## ErO₂Rb in R3̄m, T/K = 300
DFT (r2SCAN) results
a-axis lattice thermal conductivity of a single 100 nm grain: 8.2 W m⁻¹ K⁻¹
lattice thermal conductivity κ_L of an individual 100 nm crystallite along the b axis: 8.2 W m⁻¹ K⁻¹
intragranular κ_lat along the c axis (grain size 100 nm): 3.5 W m⁻¹ K⁻¹

## Cl₂MgO₈ in P2₁/c
DFT (r2SCAN) results
dimensionless Fröhlich coupling strength for electrons: 2.71
stabilisation energy of the electron polaron: 180 meV
electron polaron effective mass: 1.2 m_0
average LO phonon energy: 64 meV